Computed values

La₃RhAl₃Si₂ (lanthanum rhodium aluminum silicide) (P6̄2m)
functional: r²SCAN
plasma frequency: 2.56 eV
rms Fermi velocity: 4.12 ×10⁵ m/s
resistivity times mean free path: 31.7 ×10⁻¹⁶ Ω m²
lowest plasma frequency: 2.31 eV
highest plasma frequency: 3.00 eV
resistivity times mean free path along best axis: 21.0 ×10⁻¹⁶ Ω m²